First-principles data

r2SCAN+D3(BJ) gives ordered AlTe$_{0.25}$Se$_{0.25}$S$_{0.5}$ (Cm) (remark: doubtful) a reciprocal of the direction-averaged inverse hole effective mass of 0.435 mₑ.

r2SCAN meta-GGA predicts that BiLuYSbO$_8$ (C2) has a reciprocal of the direction-averaged inverse hole effective mass of 3.661 mₑ, a shear modulus (VRH average) of 69.49 GPa, a Young's modulus (Voigt–Reuss–Hill average) of 181.0 GPa, an enthalpy of mixing ΔH$_{mix}$ from the C2 end members YLuBi$_2$O$_8$ and YLuSb$_2$O$_8$ of 7.056 meV per atom, a ν$_H$ of 0.302 and a polycrystalline longitudinal elastic wave velocity v$_l$ of 5.554 km s⁻¹.

MS0 gives Be$_2$CdSe$_2$S (Cc) a reciprocal of the direction-averaged inverse hole effective mass of 0.588 mₑ.

HLE16 gives CuKTe (P$\bar{6}$m2) (remark: doubtful) a reciprocal of the direction-averaged inverse hole effective mass of 0.398 mₑ.